Simulation summary

* ScMo5 (C2/m, No. 12), -1.5% biaxial strain parallel to (001): SevenNet-0 (machine-learned potential) cell volume per atom 17.0 Å³/atom
* rubidium dichloroiodate (P63/mmc, No. 194): DFT (PBEsol) (remark: without LO-TO splitting) highest optical phonon frequency at Γ 283 cm^-1
* Sc2ZnO4 (R3m, No. 160): MACE-MPA-0 (machine-learned potential) C44 54.71 GPa, νH 0.332, aggregate compressional wave velocity VP 7.311 km s⁻¹, polycrystalline transverse sound velocity 3.666 km s⁻¹, ΘD (elastic) 526.1 K
* palmierite-type Ba3Nb2O8 (R-3m, No. 166), -2.4% biaxial strain parallel to (0001): HISS theoretical smallest valence-to-conduction band gap at the same k-point 7.089 eV
* O3-LiMoO2, at 2 GPa: r2SCAN meta-GGA lowest zone-centre optic mode frequency (negative when imaginary) 276.6 cm^-1
* stannite copper manganese tin selenide (I-42m, No. 121), -1% biaxial strain parallel to (001): r²SCAN+rVV10 magnetic moment 0.62 μB per atom
* YMn2Si2 (Fmmm, No. 69): PBEsol+SOC electronic DOS in a window of about ±0.4 eV centered on the Fermi energy 0.632 states/eV per atom, highest spin moment of any atom 1.939 μB, largest absolute orbital contribution to an atom's magnetic moment 0.026 μB [experiment: YMn2Si2 (phase not stated): ordered moment 1.8 μB (for Mn, 80 K, approximate, common to the compound series, neutron diffraction)]
* Al4N3P (Cm, No. 8): r²SCAN+D3(BJ)-ATM E_f -1.13 eV/atom
* Al2Se2Te (I41md): DFT (PBEsol) cell volume per atom 27.9 Å³/atom
* PbSnSSe (P2/m, No. 10): DFT-LDA lowest zone-centre optic mode frequency (negative when imaginary) 22.87 cm^-1
* Pb2Sn2S3Se (R-3m, No. 166), -3% uniaxial strain parallel to [0001]: MACE-MPA-0 (machine-learned potential) (remark: without LO-TO splitting) highest optical phonon frequency at Γ 238 cm^-1
* Sr2Cu2In (Immm): rSCAN electronic DOS in a window of about ±0.2 eV centered on the Fermi energy 0.476 states/eV per atom
* Pt8AgAu (P2/m, No. 10): DFT (PBEsol) E_f 0.01 eV/atom
* BaTiAs2 (P63/mmc, No. 194), +3.6% biaxial strain parallel to (0001): HSE06 hybrid DFT strain energy 19.71 meV/atom, mean in-plane stress σ∥ (positive = tensile) 3.392 GPa
* LiCuHfBr6 (R3, No. 146), sheared by +2.25% between the [1-100] and [0001] axes: r²SCAN+D3(BJ) mean nearest-neighbour (NN) spacing 2.477 angstrom, minimum distance from Hf to its nearest neighbors 2.544 angstrom, longest center-to-vertex distance in the Hf coordination polyhedron 2.705 angstrom
* In3AlAs3Sb (R3m, No. 160): DFT (PBEsol) bulk modulus B 54 GPa
* Sr2AuP (R-3m, No. 166): r2SCAN meta-GGA theoretical smallest valence-to-conduction band gap at the same k-point 0.672 eV
* Na2LiWO3F3 (R3): DFT-LDA one-third of the trace of the high-frequency dielectric tensor 2.599, zero-frequency electronic refractive index (directional average) 1.612, linear birefringence (e-ray index minus o-ray index) -0.111
* CsKRb3F5 (Cm): DFT (PBEsol) static dielectric constant ε0 7.8
* Cd4S3Se (Amm2, No. 38): DFT-LDA cell volume per atom 25.2 Å³/atom
* LaAgCdSb2 (P3m1, No. 156), sheared by +1.5% between the [11-20] and [1-100] axes: r2SCAN meta-GGA theoretical smallest valence-to-conduction band gap at the same k-point 0.808 eV
* rock-salt magnesium selenide (Fm-3m, No. 225), +3.6% [001] uniaxial strain, lateral dimensions fixed: DFT-LDA (remark: without LO-TO splitting) highest optical phonon frequency at Γ 200 cm^-1
* HfNb2TaC4 (Pmmm, No. 47): LDA (VWN) electronic DOS in a window of about ±0.2 eV centered on the Fermi energy 0.355 states/eV per atom
* SrCaO2 (I41/amd): MACE-MPA-0 (machine-learned potential) lowest zone-centre optic mode frequency (negative when imaginary) 138.1 cm^-1